Calculated properties

* Cd2Zn5S6Te (R3m, rhombohedral), neutral vacancy on the Cd sublattice (site 2 of 2), 42-atom supercell, referenced to the pure elements: MS-PBEl (remark: doubtful: it includes the strain energy of another functional's geometry) formation enthalpy 3.1 eV
* Ti2Nb2CN3(110) surface (P4mm, tetragonal), 8.7 Å thick film: r2SCAN+rVV10 E_vac − EF 3.1 eV
* B12SbP (R3m, rhombohedral): WC (remark: doubtful: it includes the strain energy of another functional's geometry) ΔE_mix vs. R-3m B6Sb and R-3m B6P 22.98 meV per atom
* ordered Cd0.5Zn0.5Se0.75Te0.25 (Pm, monoclinic), neutral Li interstitial, supercell of 32 atoms: r²SCAN largest displacement magnitude among host-lattice atoms 0.144 angstrom
* tetragonal germanium monophosphide (I4mm, tetragonal): r²SCAN lattice parameter a 3.535 angstrom, c-axis length 5.723 angstrom; vs expt.: a = 3.544, c = 5.581 Å (tetragonal high-pressure phase (distorted NaCl), quenched, X-ray precession photographs)
* Se2Cl (C2/m, monoclinic), P at the Se position (3-fold site), site fraction 1/24: PET-MAD-S 1.6+D3(BJ) (machine-learned potential) substitution energy -0.1 eV
* BaRh2B2 (I4/mmm, tetragonal): GGA-PBEsol near-Fermi-level density of states (DOS, window half-width ≈ 0.2 eV) 0.255 states/eV per atom
* CaSn2Te3 (Immm, orthorhombic): GGA-PBEsol (remark: doubtful) directional harmonic mean hole mass ⟨1/mh*⟩⁻¹ 0.114 mₑ
* Ca3RhIn3Ge2(10-10) surface (P-62m, hexagonal), 19.0 Å thick film: GGA-PBEsol near-Fermi-level density of states (DOS, window half-width ≈ 0.2 eV) 0.652 states/eV per atom
* Mo4Rh5Zn(110) surface (P4/mmm, tetragonal), 7.7 Å thick film: GGA-PBEsol surface energy σ 3.0 J m-2
* Ga6Sn(101) surface (P4/nbm, tetragonal), 9.4 Å thick film: r²SCAN surface energy σ 0.5 J m-2
* TiIr4Al5(110) surface (P4/mmm, tetragonal), 8.3 Å thick film: HSE (remark: doubtful: it includes the strain energy of another functional's geometry) surface energy σ 2.2 J m-2
* MgLaNO (Pca2_1, orthorhombic): GGA-PBEsol vt (polycrystal) 2.710 km/s, Debye temperature ΘD from the average sound velocity 362.8 K
* CaSn2O3 (Pnma, orthorhombic), N at the O position (site 2 of 2), 8.33% N-doped: r2SCAN+D3(BJ) lattice parameter a 5.771 angstrom, b 13.89 angstrom, c-axis length 5.411 angstrom, ⟨d⟩ from the doped site to its 4 NNs 2.238 angstrom, atomic volume change ΔΩ/Ω0 0.619 %
* BiAsS3(001) surface (Pnma, orthorhombic), 13.0 Å thick film: HISS electron affinity (EA) 4.3 eV
* CaAuGa(110) surface (C2/m, monoclinic), 7.8 Å thick film: HSEsol (remark: doubtful: it includes the strain energy of another functional's geometry) surface energy σ 1.3 J m-2
* ordered Rb0.5K1.5NaAs(11-20) surface (P3m1, trigonal), 10.6 Å thick film: r²SCAN ionisation energy 2.7 eV
* 1T-titanium(IV) selenide (P-3m1, trigonal), Te at the Ti position, site fraction 1/9: r2SCAN+D3(BJ) lattice parameter a 3.605 angstrom, c-axis length 6.022 angstrom, ⟨d⟩ from the doped site to its 6 NNs 2.701 angstrom, atomic volume change ΔΩ/Ω0 3.626 %
* NiTeO4 (Imma), neutral Ni vacancy, 24-atom cell: GGA-PBEsol (remark: not the ground state) total spin moment per cell 4 μB, maximum site-projected spin moment 1.520 μB
* CsCu4Se3 (P4/mmm, tetragonal): SOGGA near-Fermi-level density of states (DOS, window half-width ≈ 0.4 eV) 0.477 states/eV per atom
* ordered Sn0.75Ge0.25SSe, neutral S on the Se site (site 3 of 4) in a sheet, supercell of 36 atoms: rev-vdW-DF2 electron affinity (EA) 5.6 eV
* Ti4CrPd3 (P4/mmm, tetragonal), neutral vacancy on the Cr sublattice, supercell of 32 atoms: r²SCAN near-Fermi-level density of states (DOS, window half-width ≈ 0.4 eV) 1.118 states/eV per atom
* CaZn(110) surface (Pm-3m, cubic), 15.3 Å thick film: r2SCAN+rVV10 near-Fermi-level density of states (DOS, window half-width ≈ 0.2 eV) 0.740 states/eV per atom
* SrPb2Te2Se (C2): BLYP (remark: doubtful: it includes the strain energy of another functional's geometry) ΔE_mix vs. Immm SrPb2Te3 and Immm SrPb2Se3 14.34 meV per atom